Simulation summary

Within PBEsol+DMFT, CoNbP (Pnma, No. 62) is found to have a largest long-lived d-shell local moment in the paramagnetic state of 0.161 μ_B, a largest unscreened (instantaneous) d-shell local moment of 1.720 μ_B and a ratio of the quasiparticle effective mass to the band mass of 1.260. Within HSE06, a (100)-oriented Ag3Ba2S2Se2 surface (I4/mmm, No. 139) (9.5 Å slab) (remark: doubtful: it includes the strain energy of another functional's geometry) is found to have a γ_surf of 0.39 J m-2. Within r2SCAN, a neutral Zr vacancy (site 1 of 4) in CrN8Zr7 (R-3m, No. 166) (48-atom simulation cell) is found to have a mean density of states in a window of roughly ±0.4 eV centred on EF of 0.270 states/eV per atom, a DOS spin polarization near EF of -8.93 %, a net spin magnetization integrated over the cell of 7.348 μ_B and a largest single-site spin moment (m_max) of 2.409 μ_B. The (001) surface of Mg4YAg (Pmma) (22.9 Å film) was studied in HSE06, where its calculated bandgap equals 0.00 eV.